A neutral As-on-P antisite (site 6 of 6) in Ga7P6As [Cm] (28-atom cell) was studied in r2SCAN, where its mean radial displacement of the defect's first coordination shell (positive outward) equals 0.060 angstrom and its largest atomic shift in the host crystal equals 0.067 angstrom.

Within r2SCAN, a neutral In interstitial in Y6In2CO [Fm-3m] (30-atom cell) is found to have a density of states within about 0.4 eV of the Fermi energy of 0.467 states/eV per atom.

The neutral F vacancy (site 3 of 3) in CsSc2F7 [Cmmm, no. 65] (30-atom cell) was studied in WC, where its computed widest DOS gap near the Fermi level EF equals 5.936 eV and its computed gap between the highest occupied and lowest unoccupied levels equals 0.000 eV.

A 2D form of AlPS4 [C2/m, no. 12] (1 layer) was studied in LDA, where its computed min. direct gap equals 2.279 eV.